Computed values

Within HSE06 hybrid DFT, CdBeSSe (P3m1, #156) is found to have a calculated band gap of 1.84 eV.
MgZnSi2Sb3P (P1, #1) (under uniaxial strain of +0.8% in the [001] direction) was studied in PBEsol+D3(BJ), where its calculated band gap equals 0.59 eV.
ordered InSb0.25As0.75 (Pm-3m, #221) was studied in PET-OMAD-S (machine-learned potential), where its volume equals 23.9 Å³ per atom.
Within rVV10, HgPSeS2 (C2/m, #12) is found to have a calculated smallest direct gap of 0.657 eV.
Within r2SCAN meta-GGA, Cr2InB (P6_3/mmc, #194) is found to have a lowest optical phonon at the zone centre (negative if imaginary) of 64.88 cm⁻¹.
Within PET-MAD-S 1.6 (machine-learned potential), ScRhAu2 (P4/mmm) (+3% uniaxial strain along [110]) (remark: without LO-TO splitting) is found to have a highest zone-center phonon of 219 cm⁻¹.
Within PET-OMAD-S (machine-learned potential), Ti3Ru2Ir (P4/mmm) is found to have a formation energy of -0.78 eV per atom.
Within MACE-MPA-0 (machine-learned potential), Sc2AuAg (P4/mmm) is found to have a bulk modulus of 78 GPa.
Within r²SCAN+rVV10, VSn2I6 (C2/m, #12) is found to have a formation energy of -0.88 eV per atom.
Within HISS, HgZn4S2Se3 (R3m) is found to have a calculated smallest direct gap of 2.295 eV and a hole mass (harmonic mean over directions) of 0.377 m_e.
CoNiB (Fmmm) was studied in DFT (PBEsol), where its density of states within about 0.4 eV of the Fermi level equals 0.957 states/eV per atom, its spin polarisation near the Fermi level equals -16.71 % and its largest spin moment on one atom equals 0.610 μB.
Within HSE06 hybrid DFT, InGaAl2N4 (P-42m, #111) ((110) in-plane biaxial strain of +1.6%) is found to have a calculated band gap of 2.87 eV.
As2Te5 (Fdd2, #43) was studied in DFT (PBEsol) (remark: doubtful), where its mean electronic relative permittivity equals 15.10 and its long-wavelength refractive index (mean over directions) equals 3.886.
ordered Ga0.5Al0.5N (P4/nmm, #129) ((001) in-plane biaxial strain of +0.8%) was studied in DFT (PBEsol), where its volume equals 9.0 Å³ per atom.
SrCuBi (P-6m2, #187) was studied in r2SCAN meta-GGA, where its volume equals 28.1 Å³ per atom.
Pb2CrO4 (I4/mmm) was studied in HISS, where its calculated band gap equals 0.00 eV.
Ta5Ru (C2/m, #12) (under uniaxial strain of -1.5% in the [010] direction) was studied in HSE06 hybrid DFT, where its density of states within about 0.2 eV of the Fermi level equals 0.582 states/eV per atom, its energy relative to the unstrained cell equals 2.852 meV/atom and its uniaxial stress, positive in tension equals -3.551 GPa.
Cd3Zn2Te5 (I-4m2) was studied in r²SCAN+rVV10, where its electron effective mass equals 0.10 electron masses.
infinite-layer LaNiO2 was studied in DFT-LDA, where its magnetic moment equals 0.00 μB per atom.
In4SnO8 (C2/m, #12) was studied in MS-PBEl, where its calculated smallest direct gap equals 1.542 eV.
Mo3Co (Cmmm, #65) was studied in DFT (PBEsol), where its phonon-limited resistivity at 300 K equals 12.8 μΩ cm.
Within HSE06 hybrid DFT, Zn4In3HgAl4 (I4mm, #107) (remark: doubtful: it includes the strain energy of another functional's geometry) is found to have an energy of mixing from ZnInAl and ZnHgAl in the P4/nmm structure of 0.372 meV/atom.
Within r²SCAN+D4, Be2ZnCdSe4 (I-4, #82) is found to have a mean electronic relative permittivity of 6.081, a long-wavelength refractive index (mean over directions) of 2.466 and a birefringence (extraordinary less ordinary index) of -0.065.
Ga2SSe2 (Imm2) was studied in DFT (PBEsol) (remark: without LO-TO splitting), where its highest zone-center phonon equals 376 cm⁻¹.